First-principles data

formula & symmetry & case & method & remark & result \\
\hline
dried non-crystalline SiO2 featuring exposed, strained Si sites and free OH groups at an areal density of 1.4 nm⁻² & - & reaction SiMe3(NMe2) → SiMe3* + NMe2* (opening one of the surface's Si-O bonds; SiMe3(NMe2) = (dimethylamino)trimethylsilane), 1.45 nm² cell & HSE06-D3(BJ)//r2SCAN+rVV10 & r2SCAN+rVV10 missed its lab check on barriers; a lower path may exist; an unconfirmed saddle; one patch of a glass that a learned potential made; the slab has a lower form & ΔE‡ (from the adsorbed state) 0.88 eV; TS energy relative to separated reactants -0.98 eV \\
OH-terminated amorphous TiO2 (4.1 OH nm⁻²) & - & acetylacetone (enol) adsorbed, 1.46 nm² cell & r2SCAN+rVV10 & one patch of a glass that a learned potential made & shortest adsorbate–surface O–Ti distance (O of the adsorbate, Ti of the surface) 2.09 Å; shortest adsorbate–surface H–O distance (H of the adsorbate, O of the surface) 1.40 Å; maximum fractional increase in the molecule's O-H bond length upon adsorption 3 %; total Bader charge of the adsorbed molecule 0.04 e \\
bare Cu(111) vs. a-SiO2 (4.1 OH/nm²) & - & initial uptake of tetrakis(ethylmethylamido)hafnium after the inhibitor acetic acid (100 Pa; a layer with a one-molecule gap in each cell wherever it stays), precursor at 10 Pa & transition-state theory on rev-vdW-DF2//r2SCAN+rVV10 (no better than guessing on published processes) & this method missed its lab check on sticking probabilities; first steps on ideal surfaces, not a film's selectivity; one patch of a glass that a learned potential made; the slab has a lower form; this approach missed its lab check on selectivity; uptake on Cu(111) is rough; uptake on SiO2 is rough & log10 of the relative uptake rate on Cu(111) versus SiO2 at 150 °C -13.9 \\
gaseous RhF⁺ & - & cation of: rhodium monofluoride & ωB97M-V//ωB97X-D3(BJ) & - & spin multiplicity of the lowest electronic state 4 \\
Na-Hg compound Na3Hg2 & P4_2/mnm & r2SCAN structure & r2SCAN + Boltzmann transport with a constant mean free path & not checked against measurements & transverse ordinary magnetoresistance Δρ/ρ0 (three-axis mean, B × mean free path = 100 T·nm) 5.7 %; transverse ordinary magnetoresistance Δρ/ρ0 (three-axis mean, B × mean free path = 1000 T·nm) 95 %; orbital Δρ/ρ (B ∥ I, three-axis average, Bℓ = 100 T nm) 3.2 %; orbital Δρ/ρ (B ∥ I, three-axis average, Bℓ = 1000 T nm) 34 % \\
gaseous ZrCl2(NH2)2⁺ & - & doublet, cation of: diamidodichlorozirconium & ωB97X-D3(BJ) & - & ZPE 1.411 eV \\
ZnTe (zinc telluride) & - & N–H defect pair (N_Te–H_i), charge 0, C3v symmetry, local vibrational mode: the 3rd highest of 5, 2-fold degenerate & r2SCAN meta-GGA & - & harmonic vibrational wavenumber 488 cm-1; ω_harm (64-site cell, 1 k-point) 485 cm-1; harmonic LVM frequency ω after D-for-H substitution at the defect 463 cm-1; harmonic vibrational frequency with the defect's ¹⁴N replaced by ¹⁵N 474 cm-1 \\
hydrogen-terminated Si(001)-2×1 surface & - & reaction SiH3CH3(g) + H* → SiH2CH3* + H2(g) (exchange with a surface group; the two bonds swap partners) at a surface Ge atom next to Ge, 2.36 nm² cell & rev-vdW-DF2//r2SCAN+rVV10 & not checked against measurements & pre-reaction adsorption energy (negative = energetically favorable) -0.26 eV; energy of the separated products relative to the separated reactants -0.39 eV; reaction energy from isolated reactants to adsorbed products (before desorption) -0.43 eV; ΔE for desorption of the volatile product 0.04 eV \\